r2SCAN meta-GGA gives La4Y3ScS8 [R-3m, #166] an interband ε2 (0.5 eV) of 43, an interband ε2 (0.75 eV) of 9.7, an interband ε2 (1 eV) of 4.0, an interband ε2 (1.25 eV) of 2.6, an interband ε2 (1.5 eV) of 2.0 and an interband ε2 (2 eV) of 1.9. r2SCAN meta-GGA gives V2Ni6Pd [C2/m] an interband ε2 (3 eV) of 18 and an interband ε2 (5 eV) of 5.8.